First-principles data

- trigonal LaLuY$_{2}$O$_{6}$ (space group No. 156), (0001)-plane biaxial strain: -1.5%: HSE06@PBE computed band gap 5.89 eV
- tetragonal BaSc$_{4}$Si$_{3}$ (space group No. 123): PBEsol (remark: doubtful: it includes the strain energy of another functional's geometry) formation energy per atom -0.53 eV per atom
- tetragonal NaBiPb$_{2}$O$_{6}$ (space group No. 99): mBJ directionally averaged hole effective mass (harmonic mean) 1.880 mₑ
- hexagonal ordered ZnS$_{0.5}$Se$_{0.5}$ (space group No. 186), (0001) in-plane biaxial strain of +3%, no out-of-plane cell relaxation: HSE06@PBE computed direct band gap 2.179 eV
- WMo (space group Cmmm), -3% biaxial strain in the (001) plane: PBE cell volume per atom 15.4 Å3/atom
- monoclinic In$_{2}$GaSb$_{3}$ (space group No. 9): SevenNet-0 (machine-learned potential) (remark: without LO-TO splitting) ω$_{max}$(Γ) 171 cm^-1
- HfZrN2 (space group P4/mmm): AM05 DOS within ~0.2 eV of E$_{F}$ 0.307 states/eV per atom, mean Fermi velocity ⟨v$_{F}$⟩ 10.14 10⁵ m/s
- monoclinic In$_{2}$Ga$_{2}$AlP$_{5}$ (space group No. 5), Imm2 configuration: HSE06 computed band gap 2.10 eV